Formula & Symmetry & Case & Method & Remark & Result \\
\hline
Al₅Ge & Cmmm, #65 & neutral antisite Ge on the Al sublattice (site 1 of 3), 36-atom cell & HSE06 hybrid DFT & - & DOS within ~0.4 eV of E_F 0.350 states/eV per atom \\
NaBa3SbO6 & R-3c & neutral Na-on-Sb antisite, 44-atom cell & PBEsol+SOC & - & net μ_spin per cell 3.989 μB; max. atomic spin moment m_s 0.457 μB; maximum magnitude of the site-projected orbital moment 0.004 μB \\
Al₂Ta₃(100) slab & P4/mbm, #127 & 6.9 Å film & DFT-LDA & - & work function Φ 4.51 eV \\
Al₂InSb₃(010) slab & Cc, #9 & 6.7 Å film & WC & doubtful: it includes the strain energy of another functional's geometry & surface energy σ 0.56 J/m2 \\
ZnBr2 & - & neutral Zn vacancy in a sheet, 36-atom cell & HISS & - & ionisation energy 7.73 eV \\
CoIrTiGe & I4̄m2, #119 & - & HSE06 hybrid DFT & doubtful: it includes the strain energy of another functional's geometry & E_form -0.61 eV per atom \\
Bi₂AgCu₃O₆ & P2₁/c, #14 & - & BEEF-vdW & doubtful: it includes the strain energy of another functional's geometry & E_mix (ref. Ag₂BiO₃ and Cu₂BiO₃, both Pc) -3.722 meV/atom \\
Co6PdNi & P3m1 & - & HSE12s & - & DOS within ~0.4 eV of E_F 0.335 states/eV per atom; spin polarization P close to the Fermi level -35.11 %; max. atomic spin moment m_s 2.267 μB \\
inverse Heusler GaNiFe₂(110) slab & - & 4.0 Å film & DFT (PBEsol) & - & net magnetic moment μ 1.37 μ_B/atom \\
Sr2Cu2HfSe5 & C2/m & - & HSE06 hybrid DFT & - & calculated E_g^dir 1.051 eV; hole effective mass (harmonic mean over directions) 0.434 m0 \\
La2Ni4P3 & I-4m2 & - & MACE-MPA-0 (machine-learned potential) & - & G_VRH 50.80 GPa; VRH-averaged elastic modulus E 133.8 GPa; single-crystal elastic constant C11 197.0 GPa; single-crystal elastic constant C12 83.93 GPa; single-crystal elastic constant C13 82.11 GPa; single-crystal elastic constant C33 202.6 GPa \\
NiC₄N₂H₈O₄ & C2/m, #12 & 2D sheet, 1 layer & PBEsol+DMFT & - & long-time d-shell moment in the paramagnet (maximum over sites) 1.853 μB; largest equal-time local magnetic moment of any d shell 1.894 μB \\
AgCuZn₂ & Imma, #74 & - & optPBE-vdW & - & V/N 15.1 A^3/atom \\
antiperovskite Co₄N & - & Mg incorporated on the Co sublattice (12-fold site), 6.25% Mg & DFT (PBEsol) & - & DOS within ~0.4 eV of E_F 1.088 states/eV per atom; spin polarization P close to the Fermi level -59.95 %; net μ_spin per cell 21.62 μB; max. atomic spin moment m_s 1.978 μB \\
Al₃Cu₂ & P3̄m1, #164 & Fe incorporated on the Al sublattice (11-fold site), 1 in 18 & PBEsol+SOC & - & DOS within ~0.4 eV of E_F 0.309 states/eV per atom; net μ_spin per cell 1.751 μB; max. atomic spin moment m_s 1.922 μB; maximum magnitude of the site-projected orbital moment 0.090 μB \\
Au6Ag5Sn & C2/m & (010) surface, 13.1 Å film & r2SCAN+SOC & - & DOS within ~0.2 eV of E_F 0.277 states/eV per atom \\
SnGa₃Pd(010) slab & P2₁/m, #11 & 7.8 Å film & MS1 & - & DOS within ~0.2 eV of E_F 0.281 states/eV per atom \\
GaCuPt₄ & C2/m, #12 & - & mBEEF & - & DOS within ~0.2 eV of E_F 0.475 states/eV per atom \\
GaIn₂Mg₇ & P3m1, #156 & neutral In vacancy (8-fold site), 40-atom cell & r2SCAN meta-GGA & - & DOS within ~0.4 eV of E_F 0.283 states/eV per atom \\
GaLuB₂O₅N & P1, #1 & far pair & HISS & doubtful: it includes the strain energy of another functional's geometry & energy of the pair relative to the two isolated defects -0.018 eV \\
Co₅Hf₄Y & P4/mmm, #123 & - & DFT (PBEsol) & - & DOS within ~0.2 eV of E_F 0.956 states/eV per atom; max. atomic spin moment m_s 0.268 μB \\
Sc2Au3In & P-3m1 & - & r2SCAN+SOC & - & DOS within ~0.4 eV of E_F 0.477 states/eV per atom \\
Hf₂BaO₅ & C2/m, #12 & P incorporated on the O sublattice (site 5 of 8), 1 in 30 & DFT (PBEsol) & - & substitutional energy 6.54 eV \\
alpha-MoB₂ & P6/mmm, #191 & - & rMS-RPBEl & - & DOS within ~0.4 eV of E_F 0.493 states/eV per atom \\